Calculated properties

We ran ωB97M-V//r2SCAN+rVV10 on the etch reaction MnCl2(s) + HCOOH(g) → MnCl(HCOO)(g) + HCl(g) of bulk crystalline MnCl2 [R-3m] (remark: only r2SCAN+rVV10 has a lab check's verdict) and found that its ΔE_rxn per atom removed (overall reaction) is 2.63 eV.
When the reaction Sn* + 4 F* + 3 HI(g) → Sn vacancy + SnFI3(g) + 3 HF(g) at a top Sn atom (originally bonded to 5 O and 1 F) on fluorinated (110) face of rutile-phase SnO2 carrying 9.3 fluorine atoms per square nanometer (1.29 nm² cell) is calculated with RPBE//r2SCAN+rVV10 (remark: r2SCAN+rVV10 missed its lab check on which materials etch; sensitive to the slab's thickness), the ΔE_rxn per atom removed (overall reaction) is 0.77 eV.